polar orthorhombic (Pca21) HfO₂ with Te on 12.5% of the cation sites (fully relaxed, one Hf₂₈Te₄O₆₄ special quasirandom structure (SQS), single-domain, x_1 along the long axis and x_3 along P, with P referenced to fluorite) was studied in r2SCAN+rVV10 (remark: not checked against measurements; functionals disagree widely), where its piezoelectric tensor component e33 equals -0.78 C m⁻².

An O atom (bonded to 3 In and 1 Zn; 2.77 Å from the defect) at interstitial H (charge -1; as H on metal; nearest metals In at 1.9 Å, In at 1.9 Å, Zn at 3.5 Å, Zn at 3.5 Å and In at 3.6 Å) in amorphous indium gallium zinc oxide with an atomic ratio of In:Ga:Zn = 4:2:3 was studied in HSE06 on r2SCAN geometries (remark: such values missed their lab check; a learned potential made the glass; usually not the lowest form at this charge; includes a lasting rearrangement of the glass), where its ¹⁷O QCC (C_Q) equals 4.38 MHz.

Within HSE06 + transition-state theory with r2SCAN prefactors, interstitial hydrogen in amorphous indium zinc oxide (In:Zn = 1:3) (model 6 (153 atoms/cell)) (remark: a learned potential made the glass; the activation energy is too high, to judge by measurements) is found to have a log10 of the defect diffusivity in cm²/s, charge +1, 100 °C of -21.9, a log10 of the defect diffusivity in cm²/s, charge +1, 200 °C of -17.5, a log10 of the defect diffusivity in cm²/s, charge +1, 300 °C of -14.7 and a log10 of the defect diffusivity in cm²/s, charge +1, 400 °C of -12.8.

the first transition state in the aqueous cleavage of the Si-Ge bond of Si(OSiH3)(GeH3)2-GeH3 (a cluster model of SiGe under its native oxide) by F⁻ (3 further explicit waters, etchant at 1 mol/L, associative path; at this point: Si-F forms) was studied in B3LYP-D4/C-PCM, where its d(Si–Ge) for the bond to the leaving group equals 2.386 angstrom, its magnitude of the imaginary wavenumber equals 89 cm⁻¹, its d(Si–F) of the forming bond equals 2.363 angstrom and its angle θ between the incipient bond and the bond to the leaving group (LG) equals 75 deg.